When a neutral S-on-Ge antisite in PtGeS2Se (space group C2/m) (30-atom cell, from the pure elements) is calculated with r2SCAN+rVV10, the ΔE_f is 3.0 eV.
When a H_i^× center in Pd7Y (space group Fm-3m, no. 225) (supercell of 32 atoms, under palladium-rich conditions) is calculated with HSE06 hybrid DFT (remark: doubtful: it includes the strain energy of another functional's geometry), the ΔE_f is -0.5 eV.